Simulation summary

NiV3Sb5 (P-3m1, No. 164) by r²SCAN+rVV10 → density 7.10 g/cm³, energy above competing phases 303 meV/atom, cohesive energy 3.70 eV/atom, states at Fermi level 0.58 per eV per atom
CdHgO2 (Pmma, No. 51) by r²SCAN+rVV10 → density 10.45 g/cm³, energy above competing phases 86 meV/atom, cohesive energy 2.75 eV/atom, states at Fermi level 0.08 per eV per atom
YPON2 (Pnma, No. 62) by r2SCAN → density 5.71 g/cm³, energy above competing phases 746 meV/atom, cohesive energy 5.26 eV/atom
InTiN2 (P3) by r2SCAN → density 6.14 g/cm³, energy above competing phases 97 meV/atom, cohesive energy 5.11 eV/atom, states at Fermi level 0.20 per eV per atom
bertrandite (Be4Si2O9H2) by r2SCAN → density 2.62 g/cm³, energy above competing phases -7 meV/atom, cohesive energy 5.87 eV/atom; vs measured: density = 2.61 g/cm³ (bertrandite)
AuCo3 (P3, No. 143) by r2SCAN → density 12.25 g/cm³, energy above competing phases 35 meV/atom, cohesive energy 4.37 eV/atom, states at Fermi level 0.57 per eV per atom
Mn2Cr3 (P-421m, No. 113) by r²SCAN+rVV10 → density 6.31 g/cm³, energy above competing phases 148 meV/atom, cohesive energy 3.49 eV/atom, states at Fermi level 0.43 per eV per atom
MnBeO3 (R-3, No. 148) by r²SCAN+U → density 4.20 g/cm³, energy above competing phases 168 meV/atom
ZrHf2N4 (C2/m, No. 12) by r2SCAN → density 8.99 g/cm³, cohesive energy 7.21 eV/atom
BeMnCaP2 (P-3m1, No. 164) by r2SCAN → density 3.12 g/cm³, energy above competing phases 29 meV/atom, cohesive energy 4.07 eV/atom
Al5Ca2F19 (P21/m, No. 11) by r2SCAN → density 3.29 g/cm³, energy above competing phases 30 meV/atom, cohesive energy 5.42 eV/atom
Zr2AlMn2YN6 (Cm, No. 8) by r2SCAN → density 5.36 g/cm³, cohesive energy 5.89 eV/atom